Computed values

Q: What does Stillinger-Weber (force field) give for Hg3Zn2Te5 [R3m]?
A: The elastic constant C44 is 13.73 GPa, the Poisson's ratio (Hill average) is 0.341, the longitudinal speed of sound in a polycrystal is 3.098 km/s, the transverse speed of sound in a polycrystal is 1.521 km/s and the elastic Debye temperature is 161.1 K.

Q: What does PET-MAD-S 1.6 (machine-learned potential) give for Hf4Ru [I4/m]?
A: The elastic constant C44 is 66.47 GPa, the Poisson's ratio (Hill average) is 0.323, the longitudinal speed of sound in a polycrystal is 3.530 km/s, the transverse speed of sound in a polycrystal is 1.806 km/s and the elastic Debye temperature is 221.7 K.

Q: What does PET-OMAD-S (machine-learned potential) give for In2SnS [I-42d]?
A: The elastic constant C44 is 20.52 GPa, the Poisson's ratio (Hill average) is 0.349, the longitudinal speed of sound in a polycrystal is 3.445 km/s, the transverse speed of sound in a polycrystal is 1.658 km/s and the elastic Debye temperature is 177.6 K.

Task: estimate the MACE-MPA-0 (machine-learned potential) result for LuZrN2 [R-3m].
Answer: elastic constant C44 164.9 GPa, Poisson's ratio (Hill average) 0.198, longitudinal speed of sound in a polycrystal 6.652 km/s, transverse speed of sound in a polycrystal 4.083 km/s and elastic Debye temperature 576.5 K

Q: What does HSE give for ScZrRhCu [F-43m]?
A: The elastic constant C44 is 46.51 GPa, the Poisson's ratio (Hill average) is 0.353, the longitudinal speed of sound in a polycrystal is 5.164 km/s, the transverse speed of sound in a polycrystal is 2.459 km/s and the elastic Debye temperature is 318.7 K.

Q: What does PET-OMAD-S (machine-learned potential) give for ScTiZn [P4/nmm]?
A: The elastic constant C44 is 66.90 GPa, the Poisson's ratio (Hill average) is 0.291, the longitudinal speed of sound in a polycrystal is 5.220 km/s, the transverse speed of sound in a polycrystal is 2.835 km/s and the elastic Debye temperature is 360.9 K.

Task: estimate the PET-OMat-S (machine-learned potential) result for Ti2Pt2GeSi [R3m].
Answer: elastic constant C44 56.13 GPa, Poisson's ratio (Hill average) 0.324, longitudinal speed of sound in a polycrystal 5.104 km/s, transverse speed of sound in a polycrystal 2.604 km/s and elastic Debye temperature 334.6 K

Q: What does MACE-MPA-0 (machine-learned potential) give for LaZrTaO6 [P-31c]?
A: The elastic constant C44 is 51.45 GPa, the Poisson's ratio (Hill average) is 0.320, the longitudinal speed of sound in a polycrystal is 5.727 km/s, the transverse speed of sound in a polycrystal is 2.945 km/s and the elastic Debye temperature is 399.9 K.

Task: estimate the MACE-MPA-0 (machine-learned potential) result for SrLi2PtPb [I4mm].
Answer: elastic constant C44 21.30 GPa, Poisson's ratio (Hill average) 0.286, longitudinal speed of sound in a polycrystal 2.827 km/s, transverse speed of sound in a polycrystal 1.546 km/s and elastic Debye temperature 178.8 K

Q: What does SevenNet-l3i5+D3(BJ) (machine-learned potential) give for WMo2S5Te [P3m1]?
A: The elastic constant C44 is 9.69 GPa and the Poisson's ratio (Hill average) is 0.327.

Q: What does PET-MAD-S 1.6 (machine-learned potential) give for BaPdInGa [R3m]?
A: The elastic constant C44 is 21.15 GPa, the Poisson's ratio (Hill average) is 0.322, the longitudinal speed of sound in a polycrystal is 3.506 km/s, the transverse speed of sound in a polycrystal is 1.795 km/s and the elastic Debye temperature is 199.9 K.

Q: What does PET-OMat-S (machine-learned potential) give for PdCo3GeSi3 [R3]?
A: The elastic constant C44 is 69.83 GPa, the Poisson's ratio (Hill average) is 0.325, the longitudinal speed of sound in a polycrystal is 6.059 km/s, the transverse speed of sound in a polycrystal is 3.083 km/s and the elastic Debye temperature is 447.9 K.